First-principles data

Calculations on atomic boron adsorbed as a layer on Ru(10-11) (0.93 nm² of surface per periodic cell) with RPBE//rev-vdW-DF2 (remark: lies above a mixture of thinner and denser layers in rev-vdW-DF2) yield a mean reaction energy per adsorbate for forming the adlayer from BH3(g) and H2(g), at 9.7 nm⁻² of -1.38 eV.

Calculations on a layer of adsorbed C5H7O2 on a Mo(111) slab (1.55 nm² cell, acac: acetylacetonate) with rev-vdW-DF2 (remark: not checked against measurements; lies above a mixture of thinner and denser layers in rev-vdW-DF2) yield a ΔEf per adsorbate at θ = 1.3 nm⁻² (ref. CH4(g), H2O(g), H2(g)) of 2.26 eV.

With rev-vdW-DF2, we obtain for the SiH adlayer on the Si-terminated C49-TiSi2(021) surface (a < c < b) (1.36 nm² of surface per periodic cell) (remark: not checked against measurements) a mean reaction energy per adsorbate for forming the adlayer from SiH4(g) and H2(g), at 0.7 nm⁻² of -0.66 eV, a mean reaction energy per adsorbate for forming the adlayer from SiH4(g) and H2(g), at 2.2 nm⁻² of -0.65 eV, a mean reaction energy per adsorbate for forming the adlayer from SiH4(g) and H2(g), at 3.7 nm⁻² of -0.56 eV, a mean reaction energy per adsorbate for forming the adlayer from SiH4(g) and H2(g), at 5.9 nm⁻² of -0.51 eV, a mean reaction energy per adsorbate for forming the adlayer from SiH4(g) and H2(g), at 7.4 nm⁻² of -0.50 eV and a mean reaction energy per adsorbate for forming the adlayer from SiH4(g) and H2(g), at 9.6 nm⁻² of -0.43 eV.

Calculations on SiH on Si-terminated t-MoSi2(112) (1.24 nm² of surface per periodic cell) with r²SCAN+rVV10//rev-vdW-DF2 (remark: not checked against measurements) yield a mean reaction energy per adsorbate for forming the adlayer from SiH4(g) and H2(g), at 0.8 nm⁻² of -0.36 eV, a mean reaction energy per adsorbate for forming the adlayer from SiH4(g) and H2(g), at 7.3 nm⁻² of -0.28 eV and a mean reaction energy per adsorbate for forming the adlayer from SiH4(g) and H2(g), at 9.7 nm⁻² of -0.20 eV.